Computed values

formula; space group; case; theory; wave-like tunneling fraction of the lattice thermal conductivity at 300 K from the Boltzmann transport equation in r2SCAN with the mass of one element altered [%]; 4-phonon to total scattering rate ratio τ_4ph⁻¹/τ_tot⁻¹ for heat-carrying modes with one element's mass rescaled (phonon BTE, r2SCAN, 300 K) [%]; κ-weighted median phonon MFP at 300 K with mass substitution on one element (Boltzmann transport, r2SCAN meta-GGA) [nm]; r2SCAN phonon thermal conductivity in the a direction at 300 K from Boltzmann transport theory with one element's mass artificially altered [W/mK]; κL along b at 300 K (r2SCAN, phonon BTE, modified mass for one element) [W/mK]; phonon thermal conductivity in the c direction at 300 K from the BTE with r2SCAN force constants and one element assigned a different mass [W/mK]
chalcopyrite CuAlS2; I-42d, no. 122; temperature: 300, mass of: Cu, mass: 27.0; Boltzmann equation in r2SCAN, with Cu's mass set to 27; 1.46; 12.4; 214.2; 12.85; 12.85; 13.64
wurtzite-derived orthorhombic ZnSnN2; Pna21, no. 33; temperature: 300, mass of: N, mass: 24.0; Boltzmann equation in r2SCAN, with N's mass set to 24; 0.68; 5.2; 360.7; 38.35; 38.22; 39.22
RbRaYWO6; F-43m, no. 216; temperature: 300, mass of: Ra, mass: 137.3; Boltzmann equation in r2SCAN, with Ra's mass set to 137.3; 3.51; 8.1; 23.5; 6.35; 6.35; 6.35
zinc-blende BeSe; F-43m; temperature: 300, mass of: Be, mass: 3.0; Boltzmann equation in r2SCAN+rVV10, with Be's mass set to 3; 0.43; 2.8; 247.1; 107.05; 107.05; 107.05